Calculated properties

Formula & Space group & System & Functional & Calculated band gap [eV] \\
\hline
SnZrO$_4$ & I$\bar{4}$m2 & +2.4% (001) biaxial strain, out-of-plane dimension fixed & HSE & 4.53 \\
Pt$_3$S & Cmcm & - & HSE & 0.00 \\
VTiP & P$\bar{6}$2m & - & HSE & 0.00 \\
PdPtTi$_2$ & Cmmm & - & HISS & 0.00 \\